Simulation summary

SnCSi2O8 (C2, No. 5), at 2 gigapascals | GLLB-SC | calculated band gap: 5.59 eV